At the optB88-vdW//r²SCAN+rVV10 level, the reaction O-H* + HfCl4 → O-HfCl3* + HCl at a full inhibitor layer of butanethiol (bound by BuSH + OH* → C4H9S* + H2O; 3.1 per nm²) on a-Ta2O5 with a surface OH coverage of 4.7 per nm² (1.27 nm² of surface per supercell) (remark: not checked against measurements; one patch of a glass that a learned potential made; the slab has a lower form) shows a reaction energy including product desorption, relative to the separated reactants of -0.70 eV.

At the r²SCAN+rVV10//rev-vdW-DF2 level, cyclo[CH(CH2CH3)CH2CH2CH2CH2]_ads → cyclo[C(CH2CH3)CH2CH2CH2CH2]_ads + H_ads at the ruthenium (10-15) surface (remark: not checked against measurements) shows a ΔE_rxn (species adsorbed separately) of -0.43 eV.

At the r²SCAN+rVV10//rev-vdW-DF2 level, the reaction Al(CH3)2(Cp)* → Al(CH3)(Cp)* + CH3* on Al-terminated γ-TiAl(110) (remark: this method puts whole depositions too far uphill; the slab's lower magnetic state isn't used) shows a ΔE_rxn (species adsorbed separately) of -0.01 eV.

At the optB88-vdW//rev-vdW-DF2 level, cleavage of CHOH* into CH* and OH* on IrSi(011) terminated by Si (axis convention b < a < c) (remark: not checked against measurements) shows a ΔE_rxn (species adsorbed separately) of -0.76 eV.